Q: What does PBEsol give for Ca2NiPd (Fm-3m)?
A: The computed band gap is 0.00 eV.

Q: What does MS-B86bl give for YHf2Rh3 (P4/mmm)?
A: The volume is 18.2 Å³ per atom.

Task: estimate the PBEsol result for As3Cs2Mg4Na2Sb (I4mm).
Answer: electron effective mass 0.13 electron masses

Task: estimate the LDA result for Sb2Sc3Te (P-3m1).
Answer: volume 23.8 Å³ per atom

Q: What does optB86b-vdW give for Mn3Mo (Immm) (-2.4% (001) biaxial strain, out-of-plane dimension fixed)?
A: The density of states within about 0.2 eV of the Fermi level is 1.476 states/eV per atom, the mean Fermi velocity is 2.461 10⁵ m/s, the spin polarisation near the Fermi level is 41.06 % and the largest spin moment on one atom is 1.315 μB.

Task: estimate the SG4 result for HgMg3Te4 (P-43m).
Answer: computed band gap 1.18 eV

Task: estimate the r2SCAN result for CsRbSeZn (F-43m).
Answer: formation energy -0.65 eV per atom

Q: What does HSE06 give for BeMg3S2SeTe (Cm) (-0.8% [010] uniaxial strain)?
A: The computed smallest direct gap is 3.385 eV.